Simulation summary

Within HSE06, SiSe (space group No. 62) is found to have a computed minimum vertical gap between the valence and conduction bands of 0.85 eV.
Within r2SCAN, KNaO (space group No. 129) is found to have a theoretical density of 2.67 g/cm^3, an energy above the convex hull of competing phases of 2 meV per atom and a cohesive energy per atom of 2.85 eV/atom.
Within r2SCAN, SrRhSi (space group P4/nmm) is found to have a volume of 24.8 Å³ per atom.
CuMnHfS4 (space group Imma) was studied in r2SCAN, where its volume equals 19.1 Å³ per atom.
TbCuOS (space group No. 129) was studied in r2SCAN, where its G-modulus equals 45 GPa and its Young's modulus equals 117 GPa.
Within r2SCAN, SmPdIn (space group No. 189) (remark: 4f moments left out) is found to have a net magnetization of 0.00 Bohr magnetons per atom.
Within HSE06, Ba$_3$ZrNb$_2$O$_9$ (space group No. 194) is found to have a formation energy of -3.06 eV/atom.
Within r2SCAN, the (011) surface of Ca2ZnWO6 (space group P21/c) is found to have a surface energy per unit area of 1.09 J/m².
The (102) face of ThMn$_2$Si$_2$ (space group No. 139) was studied in r2SCAN, where its E$_{vac}$ − E$_F$ equals 3.59 eV.
Within r2SCAN, Ba$_2$TmGaSe$_5$ (space group No. 36) is found to have a theoretical density of 5.71 g/cm^3 and an energy above the convex hull of competing phases of 7 meV per atom.
Within derived from HSE06, and from the study of doping limits (r2SCAN+rVV10, against HSE06's band edges), ZnInAlTe$_4$ (space group No. 82) is found to have a width of the Fermi-level window between the doping limits of 0.96 eV.
LaIn$_{15}$Te$_8$Se$_{16}$ (space group No. 1) (without spin polarization) was studied in HSEsol, where its theoretical density equals 4.99 g/cm^3.
Within r2SCAN, a dilute Re impurity in Ti$_8$C$_2$N$_3$ (space group No. 12) is found to have a rhenium heat of solution of 1.58 eV, a solution energy of Re referenced to its chemical potential at saturation of 2.19 eV and a volume change per Re solute atom of -3.1 Å^3.
Within r2SCAN, hexagonal NbSi$_2$ is found to have a Wulff-shape surface energy Σγ_hkl A$_{hkl}$/ΣA_hkl of 2.007 J/m², an equilibrium morphology flatness of 1, a particle elongation (Gibbs–Wulff construction) of 1.09, a sphericity of the equilibrium crystal shape of 0.95 and an energy of formation of a 5 nm nanocrystal of -0.305 eV/atom.
A neutral Mn vacancy in ZnMn2O4 (space group I41/amd) (Mn-rich) was studied in r2SCAN+U, where its formation energy equals 5.51 eV.
Within r2SCAN, the (110) face of ScHf$_6$N (space group No. 15) is found to have a surface energy per unit area of 2.10 J/m².
Within r2SCAN+U, In$_3$CrF$_6$ (space group No. 148) is found to have a theoretical density of 5.15 g/cm^3 and an energy above the convex hull of competing phases of 20 meV per atom.
Within r2SCAN, Fe4Zn (space group Fmmm) is found to have a theoretical density of 7.94 g/cm^3, an energy above the convex hull of competing phases of 9 meV per atom, a cohesive energy per atom of 4.03 eV/atom and a DOS(E$_F$) of 0.52 per eV per atom.
Cu$_4$ZrTe$_4$ (space group No. 121) was studied in r2SCAN, where its formation energy equals -0.39 eV/atom.
Experiment gives ZnO (wurtzite, P63mc) a static permittivity of 8.5 (averaged). rock-salt ZnO (space group No. 225) was studied in r2SCAN, where its static dielectric constant equals 24.4.
LuSc$_7$In$_{24}$S$_{48}$ (space group No. 146) was studied in r2SCANh, where its computed band-gap energy (incl. SOC) equals 2.45 eV, its theoretical density equals 4.52 g/cm^3 and its energy above the convex hull of competing phases equals 40 meV per atom.
Within PBEsol, the (10$\bar{1}$2) face of 413 MAX phase AlTi$_4$N$_3$ is found to have a surface energy per unit area of 2.23 J/m².
Na2CdSnS4 (space group I-4) was studied in the study of doping limits (r2SCAN, against HSE06's band edges), where its n-type doping limit below the CBM equals 0.379 eV.
Within HSE06, AgSbS (space group Pnma) is found to have a computed minimum vertical gap between the valence and conduction bands of 0.88 eV.